| Formula | Space group | Case | Theory | Theoretical band gap [eV] |
|---|---|---|---|---|
| Zn8S5Te3 | P3m1 | - | HSE06 hybrid DFT | 1.2 |
| NiAs-type ScTe | P63/mmc | -1.5% uniaxial strain along [11-20] | HSE06 hybrid DFT | 0.0 |